A neutral Te vacancy (V(Te)) in Sc4C2SbTe (P-6m2, No. 187) (32 atoms per supercell, pure elements as reference) was studied in MS-PBEl (remark: doubtful: it includes the strain energy of another functional's geometry), where its defect formation enthalpy ΔHf equals 2.10 eV.

NbV4In (F-43m, No. 216) was studied in SCAN+rVV10, where its near-Fermi-level density of states (DOS, window half-width ≈ 0.4 eV) equals 1.138 states/eV per atom.

Within HSE06 hybrid DFT, a neutral Sb vacancy (V(Sb)) (site 1 of 3) in In4Ga3Sb7 (R3, No. 146) (28-site supercell) is found to have a theoretical largest energy gap near the Fermi level of 0.216 eV and a theoretical HOMO-LUMO gap of 0.000 eV.

ordered Ge2.5Si4.5C (Cm, No. 8) was studied in DFT-LDA, where its theoretical HOMO-LUMO gap equals 0.000 eV.

Within BEEF-vdW, substitutional W on the Ta site (W(Ta)) in 1:2 ordered perovskite barium cobalt tantalate (1 in every 4 substituted) is found to have a M_tot per cell of 5.003 μB and a maximum spin magnetic moment on a single atom of 2.416 μB.

Within WC, substitutional Ge on the Ga site (Ge(Ga)) (next to 1 Ga, 1 S and 2 Te) in a sheet of ordered GaTe0.5S0.5 (1 in every 16 substituted) (remark: doubtful) is found to have a work function Φ of 4.04 eV.

Within OFR2, a neutral Se vacancy (V(Se)) in Sc6GeSe2S3 (C2/m, No. 12) (36-site supercell) is found to have a near-Fermi-level density of states (DOS, window half-width ≈ 0.4 eV) of 0.475 states/eV per atom.

WTa4Nb2 (Cm, No. 8) was studied in WC, where its theoretical energy band gap equals 0.00 eV.